{"compound": "SbB3O6", "space_group": "C2", "system": "(11-1)-oriented surface", "method": "DFT-r2SCAN", "surface energy [J/m2]": 0.7}
{"compound": "η6-Sn4Cu5", "system": "(112)-oriented surface", "method": "DFT-r2SCAN", "surface energy [J/m2]": 0.9}
{"compound": "Dy2Ba3O6", "space_group": "I4/mmm", "system": "(102)-oriented surface", "method": "DFT-r2SCAN", "surface energy [J/m2]": 0.8}
{"compound": "Zr8O2N3", "space_group": "C2/m", "system": "(100)-oriented surface", "method": "DFT-r2SCAN", "surface energy [J/m2]": 1.6}
{"compound": "Cu3Sr2Ge5", "space_group": "Ibam", "system": "(021)-oriented surface", "method": "DFT-r2SCAN", "surface energy [J/m2]": 0.8}
{"compound": "Ag3SbS4", "space_group": "I-42m", "system": "(112)-oriented surface", "method": "DFT-r2SCAN", "surface energy [J/m2]": 0.3}
{"compound": "Zr3Co8Al", "space_group": "R3m", "system": "(10-11) surface", "method": "DFT-r2SCAN", "surface energy [J/m2]": 2.3}
{"compound": "ordered ZnTe0.8Se0.2", "space_group": "P3m1", "system": "(11-21)-oriented surface", "method": "r²SCAN+rVV10", "surface energy [J/m2]": 0.4}
{"compound": "SiBr2Cl2 (dibromodichlorosilane)", "space_group": "C2/c", "system": "(001)-oriented surface", "method": "r²SCAN+rVV10", "surface energy [J/m2]": 0.1}
{"compound": "SmCsO2", "space_group": "P63/mmc", "system": "(0001)-oriented surface", "method": "DFT-r2SCAN", "surface energy [J/m2]": 0.4}
{"compound": "Zr6ON2", "space_group": "Pnnm", "system": "(103) surface", "method": "DFT-r2SCAN", "surface energy [J/m2]": 2.0}
{"compound": "Ca2NbO4", "space_group": "Pbam", "system": "(121) surface", "method": "DFT-r2SCAN", "remark": "may be polar", "surface energy [J/m2]": 1.0}
{"compound": "Bi3TeS6", "space_group": "P21/m", "system": "(10-1)-oriented surface", "method": "DFT (LDA)", "surface energy [J/m2]": 0.4}
{"compound": "Al4MnGd", "space_group": "Cmcm", "system": "(112)-oriented surface", "method": "DFT-r2SCAN", "surface energy [J/m2]": 1.2}
{"compound": "Ga3Ag6Mg2", "space_group": "P-1", "system": "(10-1)-oriented surface", "method": "DFT-r2SCAN", "remark": "perhaps lowered by a distortion", "surface energy [J/m2]": 0.9}
{"compound": "Na4Ge2Te5", "space_group": "P-1", "system": "(111) surface", "method": "r²SCAN+rVV10", "surface energy [J/m2]": 0.3}
{"compound": "ordered Hg0.5Cd1.5Pb", "space_group": "R-3m", "system": "(01-15)-oriented surface", "method": "DFT-r2SCAN", "remark": "perhaps lowered by a distortion", "surface energy [J/m2]": 0.3}
{"compound": "Cd4ZnTe5", "space_group": "I-4", "system": "(210) surface", "method": "DFT-r2SCAN", "surface energy [J/m2]": 0.3}
{"compound": "WRu3", "space_group": "P63/mmc", "system": "(10-13) surface", "method": "DFT-r2SCAN", "surface energy [J/m2]": 2.9}
{"compound": "CdK6Te4", "space_group": "P63mc", "system": "(10-10)-oriented surface", "method": "DFT-r2SCAN", "surface energy [J/m2]": 0.2}
{"compound": "CoV3Hf2", "space_group": "R-3m", "system": "(20-25)-oriented surface, without spin polarization", "method": "DFT-r2SCAN", "surface energy [J/m2]": 2.8}
{"compound": "ordered GaSb0.5P0.5", "space_group": "I-42d", "system": "(211)-oriented surface", "method": "DFT-r2SCAN", "surface energy [J/m2]": 0.7}
{"compound": "AuLaGe", "space_group": "P63mc", "system": "(10-12)-oriented surface", "method": "DFT-r2SCAN", "surface energy [J/m2]": 1.0}
{"compound": "TiFe6Ge6", "space_group": "P6/mmm", "system": "(10-11) surface", "method": "DFT-r2SCAN", "surface energy [J/m2]": 1.4}
{"compound": "IrFe5", "space_group": "Cmmm", "system": "(131)-oriented surface", "method": "DFT-r2SCAN", "surface energy [J/m2]": 2.5}
{"compound": "Zn7SrO8", "space_group": "P3m1", "system": "(11-20)-oriented surface", "method": "DFT-r2SCAN", "surface energy [J/m2]": 0.6}
{"compound": "RuCeB2", "space_group": "Pnma", "system": "(101)-oriented surface", "method": "DFT-r2SCAN", "surface energy [J/m2]": 1.8}
{"compound": "Cu2GeTe3 (copper germanium telluride)", "space_group": "Cc", "system": "(100)-oriented surface", "method": "DFT-r2SCAN", "surface energy [J/m2]": 0.3}
{"compound": "Mn2Y2O7", "space_group": "Fd-3m", "system": "(331)-oriented surface", "method": "r²SCAN+rVV10", "remark": "may be polar", "surface energy [J/m2]": 1.8}
{"compound": "ScHf3N", "space_group": "Pm-3m", "system": "(221) surface", "method": "DFT-r2SCAN", "surface energy [J/m2]": 1.9}
{"compound": "Cu3Pd4", "space_group": "C2/m", "system": "(111)-oriented surface", "method": "DFT-r2SCAN", "surface energy [J/m2]": 1.6}
{"compound": "In3HfMg2", "space_group": "P4/mmm", "system": "(102)-oriented surface", "method": "DFT-r2SCAN", "surface energy [J/m2]": 0.8}